crystal	space group	theory	remark	bulk modulus B [GPa]
trigonal Zr4CSb2P	P-3m1	GGA-PBEsol	-	136
triclinic CuSrLiCl3F3	P1	SevenNet-0 (machine-learned potential)	not the ground state	34